Calculated properties

amorphous InGaZnO4 (cooled at 3 K/ps), Zn atom (bonded to 4 O; to 5 O without the defect; 3.26 Å from the defect) at interstitial H (charge -1; as H on metal; nearest metals Zn at 1.7 Å, Ga at 1.8 Å, Ga at 3.0 Å, Zn at 3.3 Å and Ga at 3.3 Å) by r²SCAN (remark: such values missed their lab check; a learned potential made the glass; usually not the lowest form at this charge; includes a lasting rearrangement of the glass) → ⁶⁷Zn quadrupolar coupling constant C_Q 21.3 MHz, asymmetry η_Q of the quadrupole coupling tensor 0.78